DFT results

We ran r2SCAN meta-GGA on CaRhGa4 [Pmma] and found that its L* is 82, its redness (a*) is -1, its b* (CIELAB color) is -1 and its chroma (C*_ab) is 2.

We ran r2SCAN meta-GGA on Ga8Mg2Rh [P4/mmm] and found that its L* is 91, its redness (a*) is -1, its b* (CIELAB color) is 1 and its chroma (C*_ab) is 1.

When InLa2Ni2Pt5 [P4/mbm] is calculated with r2SCAN meta-GGA, the L* is 80, the redness (a*) is -1, the b* (CIELAB color) is 4 and the chroma (C*_ab) is 4.

When cubic perovskite Cl3CsHg is calculated with r2SCAN+rVV10, the L* is 44, the redness (a*) is 0.00, the b* (CIELAB color) is -1 and the chroma (C*_ab) is 2.

When Au3In3Sr [Pmmn] is calculated with r2SCAN meta-GGA, the L* is 82, the redness (a*) is 6, the b* (CIELAB color) is 0.00 and the chroma (C*_ab) is 6.

We ran r2SCAN meta-GGA on full-Heusler Ni2SnZr and found that its L* is 73, its redness (a*) is -2, its b* (CIELAB color) is -1 and its chroma (C*_ab) is 2.

We ran r2SCAN meta-GGA on La2NiRu [P21/m] and found that its L* is 82, its redness (a*) is 0.00, its b* (CIELAB color) is 2 and its chroma (C*_ab) is 2.

We ran r2SCAN meta-GGA on In3PdPt2Sc3 [P-62m] and found that its L* is 80, its redness (a*) is 0.00, its b* (CIELAB color) is 9 and its chroma (C*_ab) is 9.

When HfPd8Zn2 [C2/m] is calculated with r2SCAN meta-GGA, the L* is 80, the redness (a*) is 1, the b* (CIELAB color) is 2 and the chroma (C*_ab) is 2.

When CuRhSc2 [Pmma] is calculated with r2SCAN meta-GGA, the L* is 73, the redness (a*) is 5, the b* (CIELAB color) is 16 and the chroma (C*_ab) is 17.

We ran r2SCAN meta-GGA on MgPd2Zn2 [C2/m] and found that its L* is 85, its redness (a*) is -1, its b* (CIELAB color) is 16 and its chroma (C*_ab) is 16.

When AuBa4Pd [P4/mmm] is calculated with r2SCAN meta-GGA, the L* is 70, the redness (a*) is 18, the b* (CIELAB color) is 35 and the chroma (C*_ab) is 39.

We ran r2SCAN meta-GGA on CaLa2Pt9 [R-3m] and found that its L* is 80, its redness (a*) is 0.00, its b* (CIELAB color) is 5 and its chroma (C*_ab) is 5.

We ran r2SCAN meta-GGA on BaNbS3 [P63/mmc] and found that its L* is 64, its redness (a*) is -3, its b* (CIELAB color) is 7 and its chroma (C*_ab) is 8.

When NiScZn4 [Pmma] is calculated with r2SCAN meta-GGA, the L* is 78, the redness (a*) is 3, the b* (CIELAB color) is -2 and the chroma (C*_ab) is 4.

We ran r2SCAN meta-GGA on Mg3Zn2 [Immm] and found that its L* is 93, its redness (a*) is -1, its b* (CIELAB color) is -1 and its chroma (C*_ab) is 1.

We ran r2SCAN meta-GGA on AsCu8 [I4/mmm] and found that its L* is 83, its redness (a*) is 5, its b* (CIELAB color) is 3 and its chroma (C*_ab) is 5.

We ran r2SCAN meta-GGA on Ni5SbZr [P4/mmm] and found that its L* is 85, its redness (a*) is 0.00, its b* (CIELAB color) is 5 and its chroma (C*_ab) is 5.

When Au6Sn2Zn [Cmmm] is calculated with r2SCAN meta-GGA, the L* is 90, the redness (a*) is 0.00, the b* (CIELAB color) is 2 and the chroma (C*_ab) is 2.

When GaNi8Sb2 [C2/m] is calculated with r2SCAN meta-GGA, the L* is 80, the redness (a*) is 0.00, the b* (CIELAB color) is 9 and the chroma (C*_ab) is 9.

When Fe7Pt [Im-3m] is calculated with r2SCAN meta-GGA, the L* is 80, the redness (a*) is -1, the b* (CIELAB color) is 4 and the chroma (C*_ab) is 4.

We ran r2SCAN meta-GGA on SrLaAuSi3 [Fmmm] and found that its L* is 72, its redness (a*) is -2, its b* (CIELAB color) is 1 and its chroma (C*_ab) is 2.

When BiGa2Zr5 [I4/mcm] is calculated with r2SCAN meta-GGA, the L* is 71, the redness (a*) is 2, the b* (CIELAB color) is 1 and the chroma (C*_ab) is 2.

When CaCuSn2 [Cmcm] is calculated with r2SCAN meta-GGA, the L* is 77, the redness (a*) is 0.00, the b* (CIELAB color) is 1 and the chroma (C*_ab) is 1.